First-principles data

With HSE06 on r²SCAN geometries, we obtain for an In atom (bonded to 5 O; 3.38 Å from the defect) at an O vacancy holding two H (charge 0; as two H on metals; the missing O was bonded to 1 In and 2 Ga; nearest metals Ga at 1.6 Å, In at 2.2 Å, Ga at 2.5 Å, Zn at 2.9 Å and Ga at 3.6 Å) in reduced-density amorphous InGaZnO4 (ρ = 5.53 g cm⁻³) (remark: such values missed their lab check, which had only other elements; a learned potential made the glass) a quadrupole coupling constant C_Q of ¹¹⁵In of 168 MHz.